r2SCAN with semicore states run on amorphous In-Zn oxide (In:Zn = 1:1), O atom (bonded to 2 In and 2 Zn at 1.98 to 2.31 Å), defect-free, quenched sample 5 (remark: such values missed their lab check; a learned potential made the glass) finished: ¹⁷O NMR quadrupolar coupling parameter C_Q = 1.71 MHz
TASK on r2SCAN geometries run on GaP (space group F-43m) doped with 3.9×10²⁰ cm⁻³ Te occupying 1.56% of the P sublattice, regularly spaced neutral dopants, constrained to the pristine r2SCAN cell, no SO coupling (remark: not checked against measurements; the sampled k-points may miss some valleys) finished: height of the Fermi level above the conduction band bottom in the undoped crystal with the same free-electron density and a uniform neutralising background = 0.147 eV
harmonic transition-state theory on RPBE//rev-vdW-DF2 run on CHCF2* → CCF2* + H* on Ir(100) (remark: the saddle has no imaginary mode on a rigid slab) finished: log10 of the forward rate constant in s⁻¹ at 200 °C = 6.7, log10 of the forward rate constant in s⁻¹ at 300 °C = 7.9, log10 of the forward rate constant in s⁻¹ at 400 °C = 8.7, log10 of the site-normalized backward rate constant in s⁻¹ at unit coverages, 300 °C = 3.9
r2SCAN+rVV10 run on a free-standing (100) film of 8 cation layers cut from rock salt (Fm-3m) GaN, 2×2 cell, with 2 H2O taken up on each face per 36 Å² cell (remark: not checked against measurements; it may have no barrier to the lower form; only metastable) finished: surface stress component parallel to the 5.96 Å lattice vector (positive = tensile) = -0.72 N/m, surface stress perpendicular to the 5.96 Å cell edge (tensile positive) = -0.72 N/m, shear surface stress abs(f_12) (axis 1 along the 5.96 Å lattice vector) = 0.00 N/m
r2SCAN+rVV10//rev-vdW-DF2 run on reaction Hf(NH3)Cp2* → HfCp2* + NH3* on Hf/N-terminated HfN(100) (remark: this method puts whole depositions too far uphill) finished: ΔE of reaction with adsorbates at infinite separation = -0.06 eV
r2SCAN+rVV10 run on InN (000-1) face covered with adsorbed hydrogen, reaction AlCH3(g) → AlCH3* (adsorption of a growth species), θ(H) = 3/4, in-plane cell area 1.30 nm² (remark: not checked against measurements; a bond of the slab itself opens) finished: energy change on adsorption ΔE = -2.62 eV
ωB97M-V//r2SCAN+rVV10 run on EtSH adsorbed on α-cristobalite SiO2(101) with 4.9 OCH3 per nm², molecularly adsorbed at 0.61 per nm² (remark: not checked against measurements; distant slab atoms move, so it may depend on the cell's size; at best metastable, as a reacted form is lower in r2SCAN+rVV10) finished: energy of adsorption, negative when adsorption is favorable = -0.47 eV
transition-state theory on RPBE//r2SCAN+rVV10 run on ScF3(100) surface at a six-coordinate site, ligand transfer F* + AlCl(CH3)2 → CH3* + AlFCl(CH3), which hands CH3 to a top Sc atom (originally bonded to 6 F), 1.62 nm² slab cell (remark: r2SCAN+rVV10 missed its lab check on barriers; a higher saddle may lie on the way; the products lie above the transition state) finished: log10(k [s⁻¹]) from the initial minimum at 150 °C = 5.8, log10(k [s⁻¹]) from the initial minimum at 250 °C = 7.1, log10(k [s⁻¹]) from the initial minimum at 350 °C = 7.9
r²SCAN run on monoclinic HfO2 in P21/c, Ba on Hf's site next to Ta on Hf's site, net spin 1 μB at charge +2 and 0 μB at charge +1 (remark: one charge would lose its carrier to a band; from an extrapolated curve; such values missed their lab check) finished: E_rel (q = +2, from the q = +1 geometry) = 0.93 eV, Huang–Rhys factor in charge state +2, starting from the geometry of charge state +1 = 35
HISS run on diamond cubic Si in Fd-3m, pair made of Cu in an interstitial position and a substitutional Sn atom, μ_tot(q = +1) = 0 μB, μ_tot(q = 0) = 1 μB (remark: depends on the cell's size; such values missed their lab check) finished: photon energy of vertical emission on electron capture at charge +1, if radiative = 0.06 eV, E_opt (vertical), electron photoionization to the conduction band from charge 0 = 0.08 eV, E_em^vert (h⁺ capture, initial q = 0) = 1.34 eV, vertical photoionisation energy for hole release from charge state +1 = 1.36 eV
r²SCAN run on TiC in Fm-3m, vacancy-assisted Sb migration, C sublattice, paired with V_C, rich limits at the elemental references or the onset of spontaneous vacancy formation, other compounds not considered (remark: this method missed its lab check; diffusion in real samples may be far faster) finished: Q with thermal equilibrium vacancies (Ti-rich limit) = 2.85 eV, Q with thermal equilibrium vacancies (C-rich limit) = 3.65 eV
PW6B95-D3(BJ)//ωB97X-D3(BJ) run on gas-phase protolysis MoH2(EtCp)2 + HCOOH → MoH2(EtCp)(HCOO) + EtCpH, EtCpH: 1-ethylcyclopentadiene (remark: the same calculation in ωB97M-V missed its lab check on activation energies; the saddle lies below the separated products) finished: enthalpy of activation at 298 K (singlet pathway, from separated reactants) = 127.4 kJ/mol
RPBE on rescaled rev-vdW-DF2 geometries run on subsurface chlorine occupying an interstitial position in Ru(10-11), Cl: 1.5 at./nm², strongest-binding site 2.15–4.3 Å deep (remark: the same calculation in rev-vdW-DF2 missed its lab check on pure metals; metastable, as a structure with a displaced host atom lies over 1 eV lower) finished: ΔE_abs(Cl) vs. HCl(g) − ½ H2(g) (< 0 exothermic) = 7.39 eV, energy relative to adsorbed Cl = 8.72 eV
LAK on r2SCAN geometries run on amorphous Ga-Zn oxide (Ga:Zn = 1:1), O atom (bonded to 2 Ga and 1 Zn; 3.51 Å from the defect) at an O vacancy with one H 2.8 Å away (charge -1; as H on metal; the missing O was bonded to 2 Ga and 1 Zn; the metals nearest to the vacant site are Ga at 1.5 Å, Zn at 1.9 Å, Ga at 2.1 Å, Zn at 3.3 Å and Ga at 3.4 Å) (remark: such values missed their lab check; a learned potential made the glass; metals trap two of the electrons) finished: ¹⁷O NMR quadrupolar coupling parameter C_Q = 4.74 MHz
harmonic transition-state theory on rev-vdW-DF2 run on the reaction NHN* → NH* + N* on Rh(100) (remark: this method missed its lab check on barriers) finished: log10 of the forward rate constant in s⁻¹ at 200 °C = 4.9, log10 of the forward rate constant in s⁻¹ at 300 °C = 6.3, log10 of the forward rate constant in s⁻¹ at 400 °C = 7.4, log10 of the site-normalized backward rate constant in s⁻¹ at unit coverages, 300 °C = -3.0
PBEsol on HSE06 geometries run on rutile SnO2, Tc incorporated on the Sn sublattice, charge +1, spin 1, about C2h symmetry, nucleus: O with 1 Tc at 1.95 Å and 2 Sn at 2.14 Å, 1.95 Å from the atom with the most spin, mean of 2 alike finished: ¹⁷O hyperfine coupling (A_xx + A_yy + A_zz)/3 = 2.14 MHz, electron–nuclear dipolar coupling constant T for ¹⁷O (A∥ = A_iso + 2T) = -2.61 MHz, nuclear quadrupole coupling constant of ¹⁷O = 3.25 MHz, spin density integrated over the atom's Voronoi cell = 0.015 electrons